DFT results

| compound | case | method | remark | result |
|---|---|---|---|---|
| 2H-MoS2 (P63/mmc) with Ru on 4.17% of the Mo sites (7.7×10²⁰ cm⁻³) | bulk layered crystal, periodic array of neutral dopants, at the undoped r2SCAN+rVV10 lattice, site symmetry mm2, no spin-orbit coupling | r2SCAN on r2SCAN+rVV10 geometries | not checked against measurements; another form is close in energy, and other methods may prefer it | dopant-induced shift of the lowest CBM sublevel -0.165 eV; unfolding weight of the lowest-energy CBM sublevel 13 %; ΔE of the second-lowest split CBM level (doped minus undoped) 0.022 eV; spectral weight of the second-lowest CBM-derived level 64 %; shift ΔE of the third-lowest CBM-derived level upon doping 0.143 eV; spectral weight of the third-lowest component of the split conduction band edge 8 % |
| zircon-type HfSiO4 | Sb substitutional on Hf (SbHf), charge -2, spin 1/2, about D2d symmetry, nucleus: Hf with 8 O at 2.03 to 2.39 Å, 3.64 Å from the atom with the most spin, mean of 4 alike | DFT-HSE06 | this charge is never the stable one; the isotropic part lacks core polarization | ¹⁷⁷Hf principal hyperfine coupling constant (smallest in magnitude) -3.01 MHz; ¹⁷⁷Hf A-tensor eigenvalue of intermediate magnitude -4.21 MHz; largest-magnitude principal value of the ¹⁷⁷Hf hyperfine tensor -5.54 MHz |
| Ge(110) with every top Ge atom bearing a single H | etch step (*Ge)(*GeH)2GeBr + Br(g) → (*GeH)2GeBr2 + *Ge• (Br• breaking the Ge-Ge back bond), simulation cell with a 1.36 nm² cross-section parallel to the surface | HSE06-D3(BJ)//r2SCAN+rVV10 | not checked against measurements; without the halogen atom's spin-orbit coupling | product energy with respect to the separated reactants -1.12 eV |
| AlH2(CH3) on the θ-CuAl2(101) surface terminated by Al and Cu | - | detailed balance with unit sticking on r2SCAN+rVV10//rev-vdW-DF2 | the same calculation in rev-vdW-DF2 missed its lab check on binding energies | log10(k_des/s⁻¹) at 200 °C -1.6; log10(k_des/s⁻¹) at 300 °C 1.7; log10(k_des/s⁻¹) at 400 °C 3.9 |